According to r2SCAN+rVV10, KAgUS3 (Cmcm) has a m*_h,∥c of 3.2 mₑ and a hole effective mass along the a axis of 4.5 mₑ. According to r2SCAN+rVV10, Tl2AgGdI6 (P-3) has an effective hole mass parallel to the ab plane of 0.89 mₑ and a m*_h,∥c of 1.2 mₑ. At the r2SCAN level, K2TaH7 (C2/c) shows a hole effective mass m_h* at 19° to the [10−1] axis of 0.85 mₑ, a hole effective mass m_h* at 20° to the [101] axis of 2.5 mₑ and a m_h* along b of 4.4 mₑ. At the r2SCAN+U level, monoclinic RaU(PO₄)₂ (C2/c) shows a m_h* along b of 13 mₑ and a m*_h,∥c of 16 mₑ.